Relaxed structures from a DFT study of the reaction O-H* + MoO2Cl2 → O-MoO2Cl* + HCl (first ligand exchange) on hydroxylated wurtzite ZnO(10-10), with 3.0 terminal OH, 3.0 bridging OH and 3.0 H2O per nm²

They can include metastable forms, forms that only their symmetry keeps from distorting, and reference structures, such as a clean host or a free molecule. Many lattices were held, and may come from another functional. Learned potentials proposed many of the starting structures, and made any amorphous part.

A slab (1 Cl, 31 H, 1 Mo, 82 O and 64 Zn atoms), relaxed in r2SCAN+rVV10 with the first 88 atoms held:
179
Lattice="12.9027 0 0 0 10.3924 0 0 0 30" pbc="T T F"
H 1.854 4.167 6.003
H 8.318 4.17 6.008
H 1.847 9.373 6
H 8.319 9.37 6.008
H 6.069 4.037 6.57
H 12.515 4.037 6.569
H 6.075 9.238 6.571
H 12.517 9.236 6.568
O 1.286 4.003 6.761
O 5.088 4.026 6.765
O 7.744 4.007 6.762
O 11.533 4.026 6.764
O 1.282 9.206 6.76
O 5.092 9.226 6.764
O 7.747 9.205 6.763
O 11.533 9.224 6.76
H 4.942 3.122 7.176
H 11.389 3.121 7.174
H 4.946 8.321 7.171
H 11.388 8.32 7.169
H 1.544 2.453 7.562
H 7.999 2.456 7.565
H 1.546 7.647 7.561
H 8.002 7.651 7.565
O 4.84 1.925 8.349
O 11.291 1.925 8.347
Zn 1.596 5.087 8.326
Zn 8.048 5.091 8.327
O 4.841 7.121 8.347
O 11.292 7.121 8.347
Zn 1.595 10.286 8.326
Zn 8.048 10.287 8.33
Zn 4.858 0.016 8.387
Zn 11.307 0.016 8.384
O 1.598 1.899 8.387
O 8.049 1.902 8.389
Zn 4.857 5.212 8.388
Zn 11.308 5.212 8.388
O 1.599 7.095 8.386
O 8.051 7.097 8.39
Zn 3.285 2.573 9.286
Zn 6.37 2.577 9.334
Zn 9.738 2.574 9.289
Zn 12.822 2.575 9.333
O 3.223 4.545 9.29
O 9.675 4.546 9.292
Zn 3.287 7.769 9.285
Zn 6.372 7.772 9.333
Zn 9.739 7.77 9.288
Zn 12.823 7.772 9.332
O 3.223 9.742 9.289
O 9.676 9.742 9.292
O 0.008 4.541 9.365
O 6.46 4.542 9.366
O 0.007 9.737 9.365
O 6.46 9.737 9.367
O 3.217 1.942 11.145
O 9.669 1.943 11.146
O 3.217 7.139 11.144
O 9.669 7.139 11.147
O 0 1.941 11.18
O 6.451 1.942 11.181
Zn 0.002 5.164 11.217
Zn 3.221 5.161 11.169
Zn 6.453 5.164 11.218
Zn 9.673 5.161 11.171
O 0 7.138 11.18
O 6.451 7.138 11.181
Zn 0.001 10.359 11.217
Zn 3.221 10.357 11.169
Zn 6.452 10.36 11.218
Zn 9.673 10.357 11.171
Zn 1.617 2.58 12.08
Zn 4.825 2.575 12.082
Zn 8.068 2.58 12.08
Zn 11.278 2.576 12.082
O 1.624 4.546 12.136
O 4.824 4.545 12.131
O 8.075 4.546 12.136
O 11.277 4.545 12.132
Zn 1.617 7.776 12.079
Zn 4.826 7.771 12.081
Zn 8.068 7.777 12.08
Zn 11.279 7.772 12.082
O 1.623 9.742 12.136
O 4.824 9.74 12.131
O 8.075 9.743 12.136
O 11.276 9.74 12.132
O 11.284 7.148 13.949
O 8.056 7.152 13.948
O 1.605 1.959 13.956
O 4.839 1.958 13.959
O 8.047 1.962 13.955
O 11.289 1.958 13.959
Zn 1.619 5.189 13.993
Zn 4.847 5.178 13.99
Zn 8.057 5.182 13.996
Zn 11.285 5.175 13.986
O 1.614 7.162 13.965
O 4.847 7.152 13.96
Zn 1.617 10.38 13.995
Zn 4.837 10.376 13.989
Zn 8.059 10.385 13.993
Zn 11.286 10.378 13.987
Zn 3.219 2.585 14.889
Zn 6.446 2.568 14.929
Zn 9.663 2.575 14.893
Zn 12.899 2.567 14.916
O 0.006 4.547 14.917
O 6.452 4.548 14.941
O 9.672 4.549 14.915
O 3.226 4.564 14.933
Zn 3.238 7.766 14.903
Zn 6.462 7.776 14.913
Zn 9.666 7.772 14.89
Zn 12.887 7.778 14.89
O 3.225 9.739 14.923
O 9.671 9.746 14.911
O 0.003 9.754 14.929
O 6.452 9.756 14.934
O 9.662 1.943 16.737
O 3.223 1.968 16.738
O 9.672 7.143 16.733
Zn 3.32 0.004 16.768
O 6.449 1.961 16.811
O 12.892 1.956 16.796
Zn 3.318 5.164 16.794
Zn 6.395 5.171 16.805
Zn 9.756 5.179 16.767
Zn 12.812 5.162 16.773
O 3.242 7.137 16.781
O 6.469 7.145 16.775
O 12.872 7.134 16.757
Zn 6.396 10.378 16.802
Zn 9.758 10.369 16.766
Zn 12.826 10.377 16.796
Zn 1.596 7.722 17.633
Zn 4.825 2.62 17.745
Zn 11.261 2.611 17.731
O 1.61 4.486 17.698
O 8.077 4.5 17.713
Zn 4.864 7.826 17.723
Zn 11.269 7.808 17.737
O 1.628 9.705 17.678
O 8.075 9.691 17.708
O 11.291 9.716 17.749
Zn 1.612 2.459 17.779
Zn 8.08 2.497 17.789
O 4.846 4.54 17.793
O 11.288 4.522 17.755
Zn 8.081 7.682 17.779
O 4.844 9.729 17.753
H 8.136 5.078 18.53
H 1.685 10.215 18.535
H 8.127 10.253 18.533
H 1.593 4.955 18.554
H 11.197 0.513 18.943
H 11.195 5.72 18.948
H 4.756 0.53 18.955
H 4.92 5.706 18.958
O 1.979 1.393 19.323
O 8.383 1.385 19.336
O 11.038 1.421 19.34
O 5.065 6.633 19.332
O 8.394 6.575 19.327
O 11.037 6.627 19.346
O 1.507 6.742 19.344
O 4.598 1.435 19.355
H 3.607 1.431 19.542
H 10.054 1.423 19.536
H 10.053 6.628 19.545
H 7.77 6.701 20.049
H 1.402 1.413 20.093
H 7.825 1.542 20.104
H 4.486 6.792 20.112
O 1.318 9.144 20.819
Mo 1.723 7.5 20.95
O 3.395 7.375 21.328
Cl 0.478 6.464 22.536

A slab (1 Cl, 31 H, 1 Mo, 82 O and 64 Zn atoms), relaxed in r2SCAN+rVV10 with the first 88 atoms held:
179
Lattice="12.9027 0 0 0 10.3924 0 0 0 30" pbc="T T F"
H 1.854 4.167 6.003
H 8.318 4.17 6.008
H 1.847 9.373 6
H 8.319 9.37 6.008
H 6.069 4.037 6.57
H 12.515 4.037 6.569
H 6.075 9.238 6.571
H 12.517 9.236 6.568
O 1.286 4.003 6.761
O 5.088 4.026 6.765
O 7.744 4.007 6.762
O 11.533 4.026 6.764
O 1.282 9.206 6.76
O 5.092 9.226 6.764
O 7.747 9.205 6.763
O 11.533 9.224 6.76
H 4.942 3.122 7.176
H 11.389 3.121 7.174
H 4.946 8.321 7.171
H 11.388 8.32 7.169
H 1.544 2.453 7.562
H 7.999 2.456 7.565
H 1.546 7.647 7.561
H 8.002 7.651 7.565
O 4.84 1.925 8.349
O 11.291 1.925 8.347
Zn 1.596 5.087 8.326
Zn 8.048 5.091 8.327
O 4.841 7.121 8.347
O 11.292 7.121 8.347
Zn 1.595 10.286 8.326
Zn 8.048 10.287 8.33
Zn 4.858 0.016 8.387
Zn 11.307 0.016 8.384
O 1.598 1.899 8.387
O 8.049 1.902 8.389
Zn 4.857 5.212 8.388
Zn 11.308 5.212 8.388
O 1.599 7.095 8.386
O 8.051 7.097 8.39
Zn 3.285 2.573 9.286
Zn 6.37 2.577 9.334
Zn 9.738 2.574 9.289
Zn 12.822 2.575 9.333
O 3.223 4.545 9.29
O 9.675 4.546 9.292
Zn 3.287 7.769 9.285
Zn 6.372 7.772 9.333
Zn 9.739 7.77 9.288
Zn 12.823 7.772 9.332
O 3.223 9.742 9.289
O 9.676 9.742 9.292
O 0.008 4.541 9.365
O 6.46 4.542 9.366
O 0.007 9.737 9.365
O 6.46 9.737 9.367
O 3.217 1.942 11.145
O 9.669 1.943 11.146
O 3.217 7.139 11.144
O 9.669 7.139 11.147
O 0 1.941 11.18
O 6.451 1.942 11.181
Zn 0.002 5.164 11.217
Zn 3.221 5.161 11.169
Zn 6.453 5.164 11.218
Zn 9.673 5.161 11.171
O 0 7.138 11.18
O 6.451 7.138 11.181
Zn 0.001 10.359 11.217
Zn 3.221 10.357 11.169
Zn 6.452 10.36 11.218
Zn 9.673 10.357 11.171
Zn 1.617 2.58 12.08
Zn 4.825 2.575 12.082
Zn 8.068 2.58 12.08
Zn 11.278 2.576 12.082
O 1.624 4.546 12.136
O 4.824 4.545 12.131
O 8.075 4.546 12.136
O 11.277 4.545 12.132
Zn 1.617 7.776 12.079
Zn 4.826 7.771 12.081
Zn 8.068 7.777 12.08
Zn 11.279 7.772 12.082
O 1.623 9.742 12.136
O 4.824 9.74 12.131
O 8.075 9.743 12.136
O 11.276 9.74 12.132
O 1.587 1.962 13.952
O 4.85 1.959 13.956
O 8.06 1.965 13.952
O 11.29 1.956 13.957
Zn 1.603 5.182 13.994
Zn 4.845 5.192 13.981
Zn 8.073 5.189 13.988
Zn 11.297 5.18 13.992
O 1.592 7.15 13.957
O 4.84 7.161 13.968
O 8.045 7.157 13.961
O 11.292 7.155 13.967
Zn 1.591 10.38 13.991
Zn 4.846 10.374 13.986
Zn 8.083 10.387 13.987
Zn 11.297 10.372 13.991
Zn 3.212 2.585 14.854
Zn 6.46 2.574 14.91
Zn 9.673 2.575 14.901
Zn 12.888 2.579 14.928
O 3.236 4.561 14.921
O 6.452 4.558 14.936
O 9.674 4.552 14.917
Zn 3.205 7.767 14.895
Zn 6.447 7.781 14.932
Zn 9.665 7.774 14.9
O 3.217 9.736 14.876
O 9.679 9.748 14.921
O 12.901 9.731 14.936
O 6.471 9.755 14.912
O 0.003 4.561 14.951
Zn 12.899 7.75 14.954
O 3.22 1.95 16.69
O 9.659 1.951 16.745
O 9.65 7.144 16.748
Zn 3.299 10.37 16.718
O 12.872 1.936 16.79
O 6.486 1.974 16.788
Zn 3.209 5.199 16.757
Zn 6.479 5.216 16.762
Zn 9.761 5.179 16.769
Zn 12.847 5.165 16.837
O 0.023 7.143 16.845
O 3.187 7.142 16.758
O 6.428 7.163 16.824
Zn 6.438 10.38 16.772
Zn 9.76 10.377 16.775
Zn 12.821 10.357 16.802
Zn 1.614 2.431 17.743
Zn 4.825 2.452 17.691
Zn 11.266 2.608 17.742
O 1.618 4.435 17.661
O 4.852 4.461 17.689
O 8.072 4.511 17.727
Zn 11.264 7.8 17.735
Zn 4.805 7.859 17.741
O 1.631 9.745 17.667
O 8.083 9.696 17.723
O 4.859 9.773 17.661
Zn 8.09 2.512 17.816
O 11.282 4.52 17.759
Zn 1.638 7.744 17.816
Zn 8.07 7.7 17.821
O 11.282 9.706 17.759
H 8.137 5.105 18.544
H 1.687 10.275 18.515
H 8.122 10.269 18.544
H 1.796 4.633 18.655
H 4.942 4.688 18.651
H 4.727 0.473 18.943
H 11.188 5.689 18.929
H 11.183 0.511 18.953
O 1.965 1.382 19.31
O 4.589 1.384 19.342
O 8.364 1.38 19.343
O 11.024 1.419 19.347
O 8.374 6.547 19.332
O 11.056 6.598 19.345
H 3.597 1.414 19.53
H 10.042 1.421 19.547
O 4.307 7.244 19.474
H 10.083 6.608 19.572
O 1.708 7.321 19.708
H 7.808 1.547 20.111
H 1.487 1.631 20.108
O 2.316 4.779 20.05
H 7.761 6.611 20.073
H 0.864 7.007 20.061
Mo 3.304 6.166 20.511
Cl 5.28 4.742 20.708
O 3.094 6.639 22.119

A slab (1 Cl, 31 H, 1 Mo, 82 O and 64 Zn atoms), relaxed in r2SCAN+rVV10 with the first 88 atoms held:
179
Lattice="12.9027 0 0 0 10.3924 0 0 0 30" pbc="T T F"
H 1.854 4.167 6.003
H 8.318 4.17 6.008
H 1.847 9.373 6
H 8.319 9.37 6.009
H 6.069 4.037 6.57
H 12.515 4.037 6.569
H 6.075 9.238 6.571
H 12.516 9.236 6.568
O 1.286 4.004 6.761
O 5.088 4.026 6.765
O 7.744 4.007 6.762
O 11.533 4.026 6.764
O 1.282 9.206 6.76
O 5.092 9.226 6.764
O 7.748 9.205 6.763
O 11.533 9.224 6.76
H 4.942 3.122 7.176
H 11.389 3.121 7.174
H 4.946 8.321 7.171
H 11.388 8.32 7.169
H 1.544 2.453 7.562
H 7.999 2.456 7.565
H 1.546 7.647 7.561
H 8.002 7.651 7.565
O 4.84 1.925 8.349
O 11.291 1.925 8.347
Zn 1.596 5.087 8.326
Zn 8.048 5.091 8.327
O 4.842 7.121 8.347
O 11.292 7.121 8.347
Zn 1.596 10.286 8.326
Zn 8.048 10.287 8.33
Zn 4.858 0.016 8.388
Zn 11.308 0.016 8.384
O 1.598 1.9 8.387
O 8.049 1.902 8.39
Zn 4.858 5.212 8.388
Zn 11.308 5.212 8.388
O 1.599 7.095 8.386
O 8.051 7.097 8.39
Zn 3.285 2.573 9.286
Zn 6.37 2.577 9.334
Zn 9.738 2.574 9.288
Zn 12.822 2.575 9.333
O 3.223 4.545 9.29
O 9.675 4.546 9.292
Zn 3.287 7.769 9.285
Zn 6.372 7.772 9.333
Zn 9.739 7.77 9.288
Zn 12.823 7.772 9.332
O 3.223 9.742 9.289
O 9.676 9.742 9.292
O 0.008 4.541 9.365
O 6.46 4.542 9.366
O 0.007 9.737 9.365
O 6.46 9.737 9.367
O 3.217 1.942 11.145
O 9.669 1.943 11.146
O 3.217 7.139 11.144
O 9.669 7.139 11.147
O 0 1.941 11.18
O 6.451 1.942 11.182
Zn 0.002 5.164 11.217
Zn 3.221 5.161 11.169
Zn 6.453 5.164 11.218
Zn 9.673 5.161 11.171
O 0 7.138 11.18
O 6.451 7.138 11.181
Zn 0.001 10.359 11.217
Zn 3.221 10.357 11.169
Zn 6.452 10.36 11.218
Zn 9.673 10.357 11.171
Zn 1.617 2.58 12.08
Zn 4.825 2.576 12.082
Zn 8.068 2.58 12.08
Zn 11.278 2.576 12.082
O 1.624 4.546 12.136
O 4.824 4.545 12.131
O 8.075 4.546 12.136
O 11.277 4.545 12.132
Zn 1.617 7.776 12.079
Zn 4.826 7.771 12.081
Zn 8.068 7.777 12.08
Zn 11.279 7.772 12.082
O 1.624 9.742 12.136
O 4.824 9.74 12.131
O 8.075 9.743 12.136
O 11.276 9.74 12.132
O 1.601 1.959 13.953
O 4.835 1.958 13.954
O 8.059 1.961 13.956
O 11.298 1.958 13.956
Zn 1.61 5.185 13.991
Zn 4.835 5.177 13.986
Zn 8.068 5.189 13.993
Zn 11.294 5.179 13.991
O 4.837 7.149 13.953
O 1.604 7.156 13.951
O 8.066 7.161 13.967
O 11.294 7.154 13.967
Zn 1.614 10.382 13.992
Zn 4.835 10.378 13.984
Zn 8.076 10.379 13.996
Zn 11.298 10.376 13.988
Zn 0.003 2.567 14.928
Zn 3.213 2.574 14.895
Zn 6.444 2.58 14.904
Zn 9.678 2.599 14.873
O 0.003 4.548 14.93
O 3.22 4.549 14.912
O 6.456 4.558 14.923
O 9.676 4.577 14.943
Zn 0.007 7.778 14.918
Zn 3.218 7.771 14.894
Zn 6.439 7.767 14.904
Zn 9.683 7.754 14.918
O 3.223 9.745 14.913
O 6.455 9.744 14.912
O 9.686 9.729 14.914
O 0.007 9.757 14.939
Zn 9.81 0.005 16.749
O 3.217 1.942 16.738
O 9.712 1.965 16.712
O 3.23 7.143 16.738
O 0.011 1.961 16.809
O 6.43 1.956 16.775
Zn 3.307 5.178 16.762
Zn 6.377 5.163 16.791
Zn 9.749 5.171 16.815
Zn 12.859 5.178 16.787
O 6.449 7.138 16.785
O 9.672 7.149 16.816
O 0.015 7.151 16.785
Zn 3.309 10.368 16.766
Zn 6.358 10.382 16.765
Zn 12.862 10.378 16.808
O 8.086 9.792 17.629
Zn 8.082 2.428 17.714
Zn 4.819 2.614 17.732
Zn 11.292 2.63 17.736
O 1.628 4.501 17.709
O 4.836 4.522 17.748
O 8.06 4.456 17.672
Zn 4.828 7.801 17.75
Zn 8.05 7.803 17.661
Zn 11.312 7.824 17.748
O 1.634 9.689 17.716
O 4.844 9.71 17.746
Zn 1.638 2.497 17.79
O 11.308 4.548 17.771
Zn 1.636 7.679 17.783
O 11.31 9.728 17.764
H 1.689 5.076 18.527
H 1.686 10.25 18.541
H 8.122 10.289 18.492
H 7.99 4.648 18.64
H 4.75 0.51 18.931
H 4.748 5.693 18.932
H 11.409 5.669 18.899
H 11.197 0.544 18.951
O 1.939 1.387 19.338
O 4.596 1.416 19.335
O 8.411 1.42 19.319
O 11.039 1.451 19.346
O 1.958 6.575 19.329
O 4.607 6.599 19.348
O 11.506 6.588 19.329
H 3.613 1.42 19.533
H 10.044 1.461 19.518
H 3.626 6.609 19.555
O 7.867 7.488 19.57
H 1.383 1.552 20.106
H 7.884 1.671 20.084
H 10.923 6.61 20.119
H 1.334 6.696 20.053
O 7.758 4.78 20.308
Mo 8.062 6.365 20.912
O 9.707 6.437 21.389
Cl 6.712 6.873 22.656

A slab (1 Cl, 31 H, 1 Mo, 82 O and 64 Zn atoms), relaxed in r2SCAN+rVV10 with the first 88 atoms held:
179
Lattice="12.9027 0 0 0 10.3924 0 0 0 30" pbc="T T F"
H 1.854 4.167 6.003
H 8.318 4.17 6.008
H 1.847 9.373 6
H 8.319 9.37 6.008
H 6.069 4.037 6.57
H 12.515 4.037 6.569
H 6.075 9.238 6.571
H 12.517 9.236 6.568
O 1.286 4.003 6.761
O 5.088 4.026 6.765
O 7.744 4.007 6.762
O 11.533 4.026 6.764
O 1.282 9.206 6.76
O 5.092 9.226 6.764
O 7.747 9.205 6.763
O 11.533 9.224 6.76
H 4.942 3.122 7.176
H 11.389 3.121 7.174
H 4.946 8.321 7.171
H 11.388 8.32 7.169
H 1.544 2.453 7.562
H 7.999 2.456 7.565
H 1.546 7.647 7.561
H 8.002 7.651 7.565
O 4.84 1.925 8.349
O 11.291 1.925 8.347
Zn 1.596 5.087 8.326
Zn 8.048 5.091 8.327
O 4.841 7.121 8.347
O 11.292 7.121 8.347
Zn 1.595 10.286 8.326
Zn 8.048 10.287 8.33
Zn 4.858 0.016 8.387
Zn 11.307 0.016 8.384
O 1.598 1.899 8.387
O 8.049 1.902 8.389
Zn 4.857 5.212 8.388
Zn 11.308 5.212 8.388
O 1.599 7.095 8.386
O 8.051 7.097 8.39
Zn 3.285 2.573 9.286
Zn 6.37 2.577 9.334
Zn 9.738 2.574 9.289
Zn 12.822 2.575 9.333
O 3.223 4.545 9.29
O 9.675 4.546 9.292
Zn 3.287 7.769 9.285
Zn 6.372 7.772 9.333
Zn 9.739 7.77 9.288
Zn 12.823 7.772 9.332
O 3.223 9.742 9.289
O 9.676 9.742 9.292
O 0.008 4.541 9.365
O 6.46 4.542 9.366
O 0.007 9.737 9.365
O 6.46 9.737 9.367
O 3.217 1.942 11.145
O 9.669 1.943 11.146
O 3.217 7.139 11.144
O 9.669 7.139 11.147
O 0 1.941 11.18
O 6.451 1.942 11.181
Zn 0.002 5.164 11.217
Zn 3.221 5.161 11.169
Zn 6.453 5.164 11.218
Zn 9.673 5.161 11.171
O 0 7.138 11.18
O 6.451 7.138 11.181
Zn 0.001 10.359 11.217
Zn 3.221 10.357 11.169
Zn 6.452 10.36 11.218
Zn 9.673 10.357 11.171
Zn 1.617 2.58 12.08
Zn 4.825 2.575 12.082
Zn 8.068 2.58 12.08
Zn 11.278 2.576 12.082
O 1.624 4.546 12.136
O 4.824 4.545 12.131
O 8.075 4.546 12.136
O 11.277 4.545 12.132
Zn 1.617 7.776 12.079
Zn 4.826 7.771 12.081
Zn 8.068 7.777 12.08
Zn 11.279 7.772 12.082
O 1.623 9.742 12.136
O 4.824 9.74 12.131
O 8.075 9.743 12.136
O 11.276 9.74 12.132
O 1.584 1.961 13.951
O 4.847 1.962 13.961
O 8.067 1.966 13.951
O 11.302 1.959 13.962
Zn 1.59 5.188 13.987
Zn 4.847 5.189 13.983
Zn 8.07 5.187 13.991
Zn 11.296 5.182 13.991
O 1.593 7.157 13.96
O 4.839 7.159 13.964
O 8.052 7.155 13.957
O 11.295 7.156 13.965
Zn 1.593 10.383 13.989
Zn 4.843 10.376 13.988
Zn 8.085 10.387 13.987
Zn 11.304 10.376 13.992
Zn 3.206 2.576 14.862
Zn 6.467 2.583 14.903
Zn 9.683 2.579 14.897
O 0 4.556 14.95
O 3.222 4.552 14.893
O 6.452 4.565 14.948
O 9.674 4.555 14.919
Zn 3.209 7.775 14.893
Zn 6.452 7.776 14.922
Zn 9.668 7.773 14.901
Zn 12.897 7.769 14.95
O 0.004 9.75 14.949
O 3.213 9.745 14.888
O 9.684 9.748 14.916
O 6.47 9.752 14.905
Zn 12.899 2.573 14.952
O 3.175 1.955 16.71
O 9.669 1.951 16.741
Zn 3.204 5.201 16.715
O 9.651 7.148 16.75
Zn 3.258 10.373 16.735
O 0.005 1.953 16.825
O 6.491 1.968 16.776
Zn 6.462 5.225 16.786
Zn 9.759 5.183 16.771
Zn 12.828 5.182 16.82
O 3.222 7.144 16.752
O 0.012 7.154 16.826
O 6.44 7.172 16.813
Zn 6.432 10.375 16.762
Zn 9.765 10.376 16.769
Zn 12.847 10.369 16.821
O 4.831 4.442 17.628
Zn 4.82 2.446 17.652
Zn 11.272 2.611 17.741
O 1.619 4.498 17.715
O 8.068 4.512 17.733
Zn 11.269 7.809 17.736
Zn 4.811 7.879 17.708
O 1.626 9.684 17.726
O 8.083 9.703 17.714
O 4.842 9.797 17.657
Zn 1.624 2.503 17.828
Zn 8.094 2.508 17.798
O 11.28 4.522 17.76
Zn 1.643 7.686 17.843
Zn 8.073 7.707 17.821
O 11.29 9.718 17.756
H 1.679 5.059 18.55
H 1.692 10.259 18.547
H 8.124 10.279 18.534
H 4.597 4.613 18.593
H 8.131 5.097 18.552
H 4.741 0.488 18.927
H 11.186 0.513 18.942
H 11.176 5.71 18.944
O 1.958 1.357 19.332
O 4.621 1.401 19.333
O 8.373 1.384 19.334
O 11.033 1.42 19.347
O 8.351 6.561 19.342
O 11.027 6.618 19.347
O 1.846 6.531 19.365
H 10.051 1.425 19.546
O 4.589 7.326 19.531
H 3.644 1.434 19.555
H 10.048 6.621 19.556
O 3.817 4.603 19.968
H 1.444 1.523 20.128
H 7.813 1.54 20.1
H 1.188 6.67 20.057
H 7.773 6.683 20.105
Mo 3.96 6.169 20.724
O 5.257 5.997 21.798
Cl 2.341 6.788 22.271
